Simulation summary

With DD-PBE0 on HSE06 geometries, we obtain for substitutional silicon on the hafnium site (Si_Hf) in m-HfO2 (charge +1, spin 1/2, about C1 symmetry, nucleus: O with 3 Hf at 2.07 to 2.19 Å and 1 O at 2.19 Å, with the most spin) an isotropic hyperfine interaction with the oxygen-17 nucleus of -69.3 MHz, a uniaxial hyperfine constant b of the oxygen-17 nucleus (A∥ = a + 2b) of -80.7 MHz, an electric quadrupole interaction constant eQV_zz/h of O-17 of -7.28 MHz and a site spin magnetisation (Voronoi-cell integration) of 0.495 electrons.

Calculations on the germanium-vacancy pair (Ge_Si–V_O) in α-quartz SiO2 (charge -1, spin 1/2, about C1 symmetry, nucleus: O with 2 Si at 1.60 to 1.66 Å, 3.45 Å from the atom with the most spin) with DD-PBE0 on HSE06 geometries (remark: a lower, rearranged state exists) yield an isotropic hyperfine interaction with the oxygen-17 nucleus of -30.8 MHz, a uniaxial hyperfine constant b of the oxygen-17 nucleus (A∥ = a + 2b) of -1.93 MHz, an electric quadrupole interaction constant eQV_zz/h of O-17 of -5.74 MHz and a site spin magnetisation (Voronoi-cell integration) of 0.012 electrons.

Calculations on C on Al's site next to a vacancy of Al in α-Al2O3 (space group R-3c) (charge +2, spin 2, about C1 symmetry, nucleus: O with 3 Al at 1.89 to 1.98 Å, with the most spin, mean of 2 alike) with r²SCAN on HSE06 geometries (remark: the ground state is unsure; in a test radical the isotropic part was over 25% off the all-electron value) yield an isotropic hyperfine interaction with the oxygen-17 nucleus of -22.9 MHz and a uniaxial hyperfine constant b of the oxygen-17 nucleus (A∥ = a + 2b) of -27.2 MHz.